(110) surface of silicon with every outermost atom terminated by a single hydrogen atom, etch step (*Si)(*SiH)2SiH + HF(g) + NH3(g) → (*Si)(*SiH)2SiF + H2(g) + NH3(g) (HF replacing H, with NH3 as the proton's relay), 1.25 nm² cell
functional: RPBE//r2SCAN+rVV10
remark: r2SCAN+rVV10 missed its lab check on barriers
activation barrier (from the adsorbed state): 1.15 eV
transition-state energy (relative to the separated reactants): 0.70 eV
reverse barrier (from the adsorbed products): 1.43 eV

He–Sr pair (neutral atoms, isolated), lowest electronic state found, spin-unrestricted
functional: scalar-relativistic ωB97M-V
remark: unlike r2SCAN's
net number of unpaired spins (0.5 Å apart): 0.00

sinoite (N2OSi2), Sb incorporated on the Si sublattice (Sb_Si), charge +1
functional: r²SCAN
remark: such values missed their lab check
initial-state O 1s binding-energy shift from the perfect crystal (one atom 1.9 Å from the defect's centre): 1.56 eV
initial-state N 1s binding-energy shift from the perfect crystal (mean over 3 atoms 1.9 Å from the defect's centre): 1.61 eV
initial-state N 1s binding-energy shift from the perfect crystal (mean over 2 atoms 3.2 Å from the defect's centre): 0.88 eV
initial-state O 1s binding-energy shift from the perfect crystal (one atom 3.3 Å from the defect's centre): 0.79 eV
initial-state N 1s binding-energy shift from the perfect crystal (one atom 3.5 Å from the defect's centre): 0.77 eV

adsorbed AlHCl2 on Cu(111)
functional: rev-vdW-DF2
shortest bond from adsorbate Al to surface Cu: 2.42 Å
shortest bond from adsorbate Cl to surface Cu: 2.59 Å
shortest bond from adsorbate H to surface Cu: 1.62 Å
longest Al-Cl bond length within the adsorbate: 2.19 Å
Al-H bond length within the adsorbate: 1.79 Å

monoclinic HfO2 in P2_1/c, Y incorporated on the Hf sublattice (Y_Hf), charge +1, spin 1, about C1 symmetry, nucleus: O with 3 Hf at 2.09 to 2.25 Å and 1 O at 2.38 Å, 3.87 Å from the atom with the most spin
functional: r2SCAN on HSE06 geometries
remark: a lower, rearranged state exists
quadrupole coupling eQVzz/h of ¹⁷O: -6.98 MHz
net spin on the atom (in its Voronoi cell): 0.428 electrons

the reaction HCl* → Cl* + H* on Si-terminated tetragonal MoSi2(112) precovered with 8.1 Cl per nm², 1.24 nm² cell
functional: optB88-vdW//rev-vdW-DF2
remark: not checked against measurements; the surface itself rearranges; the layer rearranges into a lower form than its reference; the layer has a lower arrangement that the search missed; may include a further rebuilding of the surface
reaction energy (each species adsorbed separately): -0.18 eV

amorphous InGaZnO4 (cooled at 3 K/ps), O atom (bonded to 2 In, 1 Ga and 1 Zn at 1.85 to 2.19 Å), defect-free, quenched sample 8
functional: r2SCAN with semicore states
remark: such values missed their lab check; a learned potential made the glass
quadrupole coupling C_Q of ¹⁷O: 2.24 MHz

MoO(CH3)* dissociation into MoO* and CH3* on Mo(110)
functional: optB88-vdW//rev-vdW-DF2
remark: this method puts whole depositions too far uphill
reaction energy (each species adsorbed separately): 0.09 eV

SiCl adsorbed on Ni(111)
functional: r2SCAN+rVV10//rev-vdW-DF2
remark: the same calculation in rev-vdW-DF2 missed its lab check
formation energy (against SiH4(g), HCl(g) and H2(g)): -2.20 eV

amorphous In-Ga-Zn-O (In:Ga:Zn = 4:1:1), Ga atom (bonded to 6 O; 2.44 Å from the defect) at interstitial H (charge +1; as a hydroxyl; nearest metals Ga at 2.4 Å, In at 2.6 Å, In at 2.6 Å, In at 2.9 Å and Ga at 3.2 Å)
functional: LAK on r2SCAN geometries
remark: such values missed their lab check; a learned potential made the glass
quadrupole coupling C_Q of ⁷¹Ga: 5.0 MHz

oxidative addition reaction PtCl2(CO)2 + CH3OH → PtH(CH3O)Cl2(CO)2 in the gas phase
functional: transition-state theory with Eckart tunneling on PBE0-D3(BJ)//ωB97X-D3(BJ)
remark: the same calculation in ωB97M-V missed its lab check on rates; may be far slower at low pressure
log10 of the rate constant in cm³ molecule⁻¹ s⁻¹ (100 °C, high-pressure limit): -50.4
log10 of the rate constant in cm³ molecule⁻¹ s⁻¹ (200 °C, high-pressure limit): -42.9
log10 of the rate constant in cm³ molecule⁻¹ s⁻¹ (300 °C, high-pressure limit): -37.9
log10 of the rate constant in cm³ molecule⁻¹ s⁻¹ (400 °C, high-pressure limit): -34.3

the gas-phase reaction Ge(NEt2)2 → Ge(NHEt)(NEt2) + C2H4
functional: PBE0-D3(BJ)
remark: not checked against measurements
activation enthalpy at 298 K (one step): 259.6 kJ/mol
activation entropy at 298 K and 1 bar (one step): -1 J/(mol K)

a-SiO2 with a surface OH coverage of 4.1 per nm², reaction OH* + HCOOH → O2CH* + H2O, 1.45 nm² cell, gas at 10 Pa
functional: transition-state theory on ωB97M-V//r2SCAN+rVV10
remark: not checked against measurements; one patch of a glass that a learned potential made; other bonds change too; the slab has a lower form; with estimated vibrations
Arrhenius activation energy of desorption of the gaseous product (250 °C): 0.39 eV
log10 of the rate constant of desorption of the gaseous product in s⁻¹ (250 °C): 11.9

wurtzite GaN with La on 16.7% of the cation sites, (0001) film at +2% biaxial strain, one quasi-random Ga40La8N48 cell
functional: GGA-PBEsol
remark: the same calculation in r2SCAN+rVV10 missed its lab check
optical permittivity perpendicular to c: 6.98
optical permittivity along c: 6.95

clean W(110), one impact of a neutral 15 eV Ar atom, incident along the normal, on a line that passes 0.87 Å from W at the top and 0.84 Å from W 2.1 Å below the top, slab at 0 K, at the moment of the greatest force on the projectile
functional: r2SCAN molecular dynamics
remark: one trajectory, not a mean
force on the projectile: 35.3 eV/Å
distance from the projectile to the nearest W atom: 1.72 Å
depth of the projectile (below the host's highest atom, negative above it): -1.41 Å
kinetic energy of the projectile: 3.21 eV

the reaction TiCl4* + SiH3* → TiCl3* + SiH3Cl* on Si-terminated C49-TiSi2(021) (axes a < c < b)
functional: rev-vdW-DF2
remark: this method missed its lab check; a lower minimum lies just before the saddle; DFT didn't follow the whole path
activation barrier from the separately adsorbed reactants: 0.73 eV

N-substituted m-phase ZrO2 (P21/c) with an anion-site N fraction of 3.12% and a compensating O-vacancy fraction of 1.56%, clamped to the polar phase's (111) plane at +2% biaxial strain, in its own lowest orientation, Zr32O61N2 cell
functional: r2SCAN+rVV10
density: 5.973 g/cm³
effective polar phonon frequency: 342 cm-1

amorphous indium-zinc oxide (2:1 In:Zn), O atom (bonded to 4 In and 1 Zn at 1.94 to 2.56 Å), defect-free, quenched sample 1
functional: HSE06 on r2SCAN geometries
remark: such values missed their lab check; a learned potential made the glass
quadrupole coupling C_Q of ¹⁷O: 2.08 MHz

Si₂O≡Si• defect at the SiO2/Si0.75Ge0.25(001) interface, Si0.75Ge0.25 pseudomorphic to Si, 0.7 Å into the Si0.75Ge0.25 from interface 2, total charge 0, reaction: Si-H + HF → Si-F + H2
functional: HISS + transition-state theory with a kT/h prefactor
remark: one path at one site in one model; an end point may not be fully relaxed; the products have a lower arrangement; not checked against measurements
log10 of the zero-point-corrected reverse rate per second (at 125 °C): -7.7
log10 of the zero-point-corrected reverse rate per second (at 400 °C): 0.9

β-Si3N4 (0001) surface with NH2 and NH densities of 6.0 and 6.0 nm⁻², respectively, reaction Hf-N-H* + TaCl5 → Hf-N-TaCl4* + HCl (next cycle's ligand exchange; following N-H* + HfCl4 → N-HfCl3* + HCl and then N-HfCl3* + NH3 → N-HfCl2(NH2)* + HCl and then N-HfCl2(NH2)* + NH3 → N-HfCl(NH2)2* + HCl and then N-HfCl(NH2)2* + NH3 → N-Hf(NH2)3* + HCl; the grafted Hf is bonded to one N and two NH2 of the surface), 1.50 nm² cell
functional: transition-state theory on r2SCAN+rVV10
remark: this method missed its lab check on barriers; a higher saddle may lie on the way; other bonds change too; the products lie above the transition state
log10 of the rate constant of crossing the barrier in s⁻¹ (from the adsorbed state, 100 °C): 7.7
log10 of the rate constant of crossing the barrier in s⁻¹ (from the adsorbed state, 200 °C): 9.1
log10 of the rate constant of crossing the barrier in s⁻¹ (from the adsorbed state, 300 °C): 10.0
log10 of the rate constant of crossing the barrier in s⁻¹ (from the adsorbed state, 400 °C): 10.6

Ti in P6_3/mmc, interstitial O (O_i), under 1 bar of O2, if no compound forms
functional: r2SCAN+rVV10 on rescaled r2SCAN geometries
remark: the same calculation in r2SCAN missed its lab check on heats of solution; beyond the dilute limit, so only a formal value
log10 of the solubility in O atoms per host atom (100 °C): 78.6
log10 of the solubility in O atoms per host atom (400 °C): 41.5
log10 of the solubility in O atoms per host atom (800 °C): 24.3

gas-phase dissociation AsH2(NEt2) → AsH2 + NEt2
functional: B2GP-PLYP-D3(BJ)//ωB97X-D3(BJ)
remark: not checked against measurements
bond dissociation energy at 0 K: 2.23 eV

aqueous conversion of [Ta(C4H5NO4)(OH)3] (distorted octahedral, singlet, ligand bound by 1 amine N and 2 carboxyl O) to [Ta(C4H6NO4)(OH)4] (octahedral, singlet, ligand bound by 2 carboxyl O, protonated at amine N), balanced by liquid water; ligand, in any protonation state: L-aspartate
functional: ωB97M-V/SMD//B3LYP-D4 with no outer waters
remark: not checked against measurements
standard Gibbs energy change at 25 °C: 18.3 kJ/mol

F_O in amorphous In-Ga-Zn-O (In:Ga:Zn = 1:1:2), at an O site originally bonded to Zn at 1.93 Å, Zn at 2.01 Å, In at 2.08 Å, Zn at 2.11 Å, Fermi level at the conduction band minimum, against ½F2 and ½O2
functional: HSE
remark: a learned potential made the glass; not checked against measurements; one site in one model
formation energy (charge +1): -0.90 eV
formation energy (charge -1): -0.32 eV

unimolecular decomposition of the free AlCl2Br cation to Br + AlCl2⁺
functional: ωB97M-V//ωB97X-D3(BJ)
remark: not checked against measurements
dissociation energy at 0 K: 1.12 eV

gas-phase reaction B(NMe2)2(OH) → B(NMe2)(OH) + NMe2
functional: r2SCAN-D4//PBE0-D3(BJ)
remark: not checked against measurements
bond dissociation enthalpy at 298 K: 418.7 kJ/mol

yttrium and silicon co-doped monoclinic HfO2 (P21/c) on 12.5% and 6.25% of cation sites respectively, with 3.12% of O sites vacant for charge compensation, stress-free, one quasi-random Hf26Y4Si2O62 cell
functional: r²SCAN
remark: not checked against measurements
mean optical permittivity: 4.30

Na–Ni pair (neutral atoms, isolated), lowest electronic state found, relative to the separate atoms
functional: scalar-relativistic r2SCAN
remark: not checked against measurements
interaction energy (0.15 Å apart): 10416.8 eV
interaction energy (0.2 Å apart): 5932.3 eV
interaction energy (0.25 Å apart): 3755.0 eV
interaction energy (0.3 Å apart): 2511.2 eV
interaction energy (0.35 Å apart): 1684.7 eV
interaction energy (0.4 Å apart): 1159.9 eV

amorphous indium-zinc oxide (1:1 In:Zn), Zn atom (bonded to 5 O; 3.81 Å from the defect) at an O vacancy holding one H (charge +1; as H on metal; the missing O was bonded to 3 In and 1 Zn; nearest metals Zn at 1.9 Å, In at 2.2 Å, In at 2.6 Å, In at 2.7 Å and Zn at 2.7 Å)
functional: r²SCAN
remark: such values missed their lab check; a learned potential made the glass
quadrupole coupling C_Q of ⁶⁷Zn: 17.8 MHz
field-gradient asymmetry η: 0.28

an O vacancy with 2 N in place of 2 O beside it near the interface of amorphous Al2O3 on amorphous InGaZn4O7, 0.1 Å into the amorphous Al2O3 from interface 1
functional: r²SCAN
remark: one site in one model; the defect moves or rebonds away from this site; includes a wider rearrangement of the stack; the same calculation in HSE06 missed its lab check
transition level above valence band of amorphous InGaZn4O7 (+3/0): 1.04 eV

the reaction Ru(EtCp)* + O* → Ru(cyclo[C(CH2CH3)CCHCHCH])* + OH* on Ru(10-15)
functional: rev-vdW-DF2
remark: this method puts whole depositions too far uphill
reaction energy (each species adsorbed separately): 0.53 eV

wurtzite-type GaN with dysprosium substituted on 25% of the cation sites, stress-free, one quasi-random Ga36Dy12N48 cell, single domain
functional: DFT-LDA
remark: not checked against measurements
elastic constant C11: 264 GPa
elastic constant C12: 134 GPa
elastic constant C13: 121 GPa
elastic constant C33: 253 GPa
elastic constant C44: 68 GPa